Computed values

* β-Si3N4(0001) with 6.0 NH2 and 6.0 NH per nm², reaction N-Zr(NMe2)3* + NH3 → N-Zr(NH2)(NMe2)2* + HNMe2 (co-reactant's ligand exchange; following N-H* + Zr(NMe2)4 → N-Zr(NMe2)3* + HNMe2; the grafted Zr is bonded to one NH and one NH2 of the surface), 1.50 nm² cell: rev-vdW-DF2//r²SCAN+rVV10 (remark: not checked against measurements) E_ads before reaction (negative = bound) -0.63 eV, ΔE_rxn from the separated reactants to the separated products 0.15 eV, reaction energy ΔE, separated reactants → separated products, at the most favorable site found -0.03 eV, energy change from separated reactants to products still adsorbed on the surface -0.37 eV, desorption energy E_des (gaseous product) 0.52 eV
* Al single atom + V_Se(top) in free-standing 1T-PtSe₂ monolayer: RPBE on r²SCAN+rVV10 geometries (remark: the same calculation in r2SCAN+rVV10 missed its lab check; may not be converged) maximum binding energy over all sites, relative to the free atom (positive = bound) 3.66 eV, relative energy of the permeation transition state (reference: isolated atom) -1.47 eV, most favourable site energy, adatom on the perfect sheet taken as zero -2.21 eV, energy change from an adatom on the pristine sheet to the transition state for crossing the sheet -0.03 eV
* gas-phase dissociation SnH2(OMe) → SnH2 + OCH3: CCSD(T)//ωB97X-D3(BJ) (remark: not checked against measurements) dissociation energy at 0 K 2.20 eV
* antipolar orthorhombic (Pbca) ZrO2 with Y on 12.5% of the cation sites and compensating vacancies on 3.12% of the O sites, stress-free, one quasi-random Zr28Y4O62 cell: r²SCAN+rVV10 (remark: not checked against measurements) theoretical energy band gap (counting any defect levels) 4.12 eV